compound, symmetry, case, expt., theory, calculated min. direct gap [eV], optical transition energy (median) [eV]
lanthanum fluoride LaF3, P6_3/mmc, -2% [0001] uniaxial strain, unstrained LaF3 (P-3c1): band gap = 10.0 eV (approximate value), GW (G0W0 from PBEsol), 10.75, 16.26